crystal; space group; system; functional; remark; atomic volume [Å^3/atom]
tetragonal InSn₂; I4/mmm; -; r2SCAN+SOC; -; 27
orthorhombic Ba₄Mg₂AgAuSn₄; Imm2; -; HSE06; -; 34
trigonal BaCa₂Bi₂; P3̄m1; -; PBEsol+D3(BJ); -; 37
TiTa2W3; P4/mmm; -; EAM (force field); -; 17
V3Mn6ZnCd2; Cmmm; -; r2SCAN; doubtful; 15
hexagonal Ti₂AgPdGa₂; P6̄m2; -; PBEsol; -; 15
CsYTe2; R3m; -; PBEsol; -; 38
monoclinic ZnGe₄O₉; C2; -; MACE-MPA-0 (machine-learned potential); -; 12
rhombohedral CdHgS₂; R3m; at p = 1.5 GPa; Stillinger-Weber (force field); -; 24
trigonal CsRb₃K₂As₂; P3m1; +1% uniaxial strain parallel to [0001]; PBEsol; -; 41
InGaBAlAs4; Pm; -; PBEsol; -; 22
hexagonal LaHBr₂; P6₃/mmc; -; HSE06+D3(BJ); -; 24